Computed values

Task: estimate the DFT (r2SCAN) result for a (0001)-oriented surface of rhombohedral Au$_2$Ag$_3$Mg (No. 155).
Answer: surface formation energy 0.87 J m-2

Task: estimate the DFT (r2SCAN) result for a (211)-oriented surface of cubic TaHf$_3$O (No. 221).
Answer: surface formation energy 2.22 J m-2

Task: estimate the DFT (r2SCAN) result for a (130)-oriented surface of orthorhombic PtCs$_2$As$_2$ (No. 63) (remark: may be polar).
Answer: surface formation energy 0.31 J m-2

Q: What does DFT (r2SCAN) give for a (0001)-oriented surface of hexagonal Ti$_2$HfN (No. 194)?
A: The surface formation energy is 2.10 J m-2.

Task: estimate the DFT (r2SCAN) result for a (11-21)-oriented surface of hexagonal OsScGe (No. 189).
Answer: surface formation energy 1.90 J m-2

Task: estimate the DFT (r2SCAN) result for the (112) surface of GdFe2GeC (Cmcm).
Answer: surface formation energy 1.52 J m-2

Task: estimate the DFT (r2SCAN) result for a (20-21)-oriented surface of 6H-FeBaO$_3$.
Answer: surface formation energy 1.07 J m-2

Task: estimate the DFT (r2SCAN) result for a (211)-oriented surface of triclinic Al$_4$W$_{11}$ (No. 2).
Answer: surface formation energy 2.87 J m-2

Q: What does DFT (r2SCAN) give for a (100)-oriented surface of B2 GaIr?
A: The surface formation energy is 1.42 J m-2.

Task: estimate the DFT (r2SCAN) result for the (111) surface of LuB12 (Fm-3m).
Answer: surface formation energy 3.11 J m-2

Task: estimate the r2SCAN+rVV10 result for a (001)-oriented surface of monoclinic Bi$_3$LaS$_6$ (No. 11).
Answer: surface formation energy 0.45 J m-2

Q: What does DFT (r2SCAN) give for a (10-1)-oriented surface of monoclinic Ga$_{13}$Fe$_4$ (No. 12) (remark: perhaps lowered by a distortion)?
A: The surface formation energy is 1.04 J m-2.

Q: What does DFT (r2SCAN) give for a (112)-oriented surface of tetragonal Li$_2$BF$_5$ (No. 141)?
A: The surface formation energy is 0.34 J m-2.

Task: estimate the DFT (r2SCAN) result for a (101)-oriented surface of tetragonal TiCa$_2$O$_4$ (No. 139) (remark: perhaps lowered by a distortion).
Answer: surface formation energy 0.97 J m-2

Task: estimate the DFT (r2SCAN) result for the (21-31) surface of Y3BiO6 (R-3).
Answer: surface formation energy 0.98 J m-2

Q: What does DFT (r2SCAN) give for a (011)-oriented surface of orthorhombic Ni$_2$Sc$_7$Te$_2$ (No. 44)?
A: The surface formation energy is 0.84 J m-2.